| compound | space group | case | theory | result | lab value |
|---|---|---|---|---|---|
| tricalcium silicate | P63mc | - | HSE06 hybrid DFT | theoretical smallest direct band-gap energy E_g,dir 4.38 eV | - |
| Zn3PtO5 | Pmn21 | - | r2SCAN meta-GGA | theoretical smallest direct band-gap energy E_g,dir 2.06 eV | - |
| TcLaNa13KSi4O20 | P1 | - | HSE06 hybrid DFT | theoretical smallest direct band-gap energy E_g,dir 1.81 eV; theoretical energy gap including spin-orbit interaction 1.81 eV | - |
| AcFrPo2 | R-3m | - | HSE06 hybrid DFT | theoretical smallest direct band-gap energy E_g,dir 2.32 eV; theoretical energy gap including spin-orbit interaction 1.40 eV | - |
| niobium dioxide | P-4 | - | r²SCANh | theoretical smallest direct band-gap energy E_g,dir 0.93 eV; density ρ 4.67 g/cm^3; energy above the convex hull of competing phases 170 meV/atom | NbO2 (I41/a): density = 5.9 g/cm³ (X-ray) |
| HgPb2F6 | Cmce | - | HSE06 hybrid DFT | theoretical smallest direct band-gap energy E_g,dir 4.53 eV | - |
| VCrAgO4 | Pnma | - | r²SCAN+U | theoretical smallest direct band-gap energy E_g,dir 1.03 eV | - |
| Cr2CdS3 | Cc | - | HSE06 hybrid DFT | theoretical smallest direct band-gap energy E_g,dir 0.76 eV | - |
| HfAuBiTe4 | Cc | - | r²SCAN+rVV10 | theoretical smallest direct band-gap energy E_g,dir 1.00 eV | - |
| Na2Se2O7 | C2/c | - | HSE06 hybrid DFT | theoretical smallest direct band-gap energy E_g,dir 5.36 eV; density ρ 3.26 g/cm^3; energy above the convex hull of competing phases 26 meV/atom | - |
| ZrCo3O5 | P21/c | - | r²SCAN+U+rVV10 | theoretical smallest direct band-gap energy E_g,dir 2.60 eV | - |
| orthorhombic indium vanadate | - | - | HSE06 hybrid DFT | theoretical smallest direct band-gap energy E_g,dir 4.70 eV | - |
| MoAlO3 | P63/mmc | - | r²SCAN+U | theoretical smallest direct band-gap energy E_g,dir 3.89 eV | - |
| KCrTeSe | F-43m | - | HSE06 hybrid DFT | theoretical smallest direct band-gap energy E_g,dir 1.29 eV | - |
| Ba3Sb2O8 | R-3m | - | HSE06 hybrid DFT | theoretical smallest direct band-gap energy E_g,dir 4.72 eV; density ρ 5.68 g/cm^3; energy above the convex hull of competing phases 62 meV/atom | - |
| VNbO4F2 | P1 | - | r²SCAN+rVV10 | theoretical smallest direct band-gap energy E_g,dir 2.30 eV | - |
| CoFe2O4 | Imma | - | r²SCAN+U | theoretical smallest direct band-gap energy E_g,dir 1.54 eV | - |
| (CH3Cl)2(Cl2) | P-1 | - | HSE06 hybrid DFT | theoretical smallest direct band-gap energy E_g,dir 4.38 eV | - |
| Al2CdGeP4 | I-4 | - | HSE06 hybrid DFT | theoretical smallest direct band-gap energy E_g,dir 1.96 eV | - |
| Al4As2Se3 | P42/mcm | - | r²SCAN+rVV10 | theoretical smallest direct band-gap energy E_g,dir 1.43 eV | - |
| wurtzite lithium fluoride | P63mc | - | HSE06 hybrid DFT | theoretical smallest direct band-gap energy E_g,dir 10.02 eV | LiF (Fm-3m): band gap = 13.7 eV (single crystal, optical absorption) |
| Be2ZnSi3N6 | C2 | - | r2SCAN meta-GGA | theoretical smallest direct band-gap energy E_g,dir 4.23 eV | - |
| Rb6Cu4Pd5S12 | C2/m | - | HSE06 hybrid DFT | theoretical smallest direct band-gap energy E_g,dir 1.46 eV | - |
| RuGa2O6 | P21/c | - | r2SCAN meta-GGA | theoretical smallest direct band-gap energy E_g,dir 0.27 eV | - |
| SiB2F10 | I-4m2 | - | HSE06 hybrid DFT | theoretical smallest direct band-gap energy E_g,dir 10.60 eV | - |
| Ti3ScN5 | P-1 | - | r2SCAN meta-GGA | theoretical smallest direct band-gap energy E_g,dir 1.05 eV | - |
| NiCo2SnO6 | R-3 | - | r²SCAN+U+rVV10 | theoretical smallest direct band-gap energy E_g,dir 2.48 eV | - |
| In2GeS5 | Imm2 | - | r²SCAN+rVV10 | theoretical smallest direct band-gap energy E_g,dir 1.22 eV | - |
| K4C2N2S | Pbam | - | HSE06 hybrid DFT | theoretical smallest direct band-gap energy E_g,dir 3.77 eV | - |
| Li24MnO15 | P-1 | - | HSE06 hybrid DFT | theoretical smallest direct band-gap energy E_g,dir 3.20 eV; density ρ 2.29 g/cm^3; energy above the convex hull of competing phases 98 meV/atom | - |
| cubic antiperovskite Ca3AsN | - | - | HSE06 hybrid DFT | theoretical smallest direct band-gap energy E_g,dir 1.48 eV | - |
| silicon pyrophosphate | C2/c | no spin | r2SCAN meta-GGA | theoretical smallest direct band-gap energy E_g,dir 6.83 eV | - |